Computed values

Within CAM-B3LYP, CsNaAuBi (Ama2) is found to have a calculated bandgap of 2.98 eV. Within r2SCAN+D3(BJ)-ATM, FrTl2NbSe2S2 (Fmm2) is found to have a direction-averaged hole mass mh (harmonic mean) of 0.557 m_0, a highest zone-center phonon frequency of the computed cell of 437.5 cm-1 and an enthalpy of mixing ΔH_mix from the I-42m end members FrTl2NbS4 and FrTl2NbSe4 of -14.82 meV per atom. MgZnNa2F6 (Fm-3m) was studied in r²SCAN, where its ΔHf equals -3.07 eV per atom. Within r²SCAN, HfTaNbAl9 (Fmm2) is found to have a ρ(300 K) of 23.1 uOhm cm.